Simulation summary

Calculations on the gas-phase dissociative electron attachment e⁻ + Si(NEtMe)(OMe)3 → Si(NEtMe)(OMe)2⁻ + OCH3 with B2GP-PLYP-D3(BJ)//ωB97X-D3(BJ) (remark: not checked against measurements) yield a thermochemical threshold energy at 0 K of 4.06 eV.